{"compound": "a free-standing (111) film of 5 cation layers cut from cubic (Fm-3m) HfO2", "system": "at -1.5% biaxial strain, bare, held to its symmetry", "method": "r²SCAN+rVV10", "remark": "not checked against measurements; keeps its phase only while its symmetry is held; the k-mesh can miss a band edge", "ionisation energy (mean of both faces) [eV]": 7.38, "electron affinity χ (two-surface average) [eV]": 2.84, "calculated band-gap energy (counting any surface states) [eV]": 4.54}
{"compound": "free-standing (001) slab of polar orthorhombic (Pca21) ZrO₂ with 6 cation layers", "system": "[001] polar axis, 1×2 in-plane cell, 3 F⁻ per 53 Å² cell added to the positive side, each paired with one F replacing O on the negative side", "method": "HSE06 on r²SCAN+rVV10 geometries", "remark": "this method missed its lab check; the k-mesh can miss a band edge", "bulk-referenced ionization potential of the positively polarized surface [eV]": 8.29, "ionisation potential from the bulk valence band maximum at the negatively polarised face [eV]": 8.57}